DFT results

Q: What does DFT-PBEsol give for Mg2AsN3 (#36)?
A: The mean electron mass is 0.27 electron masses.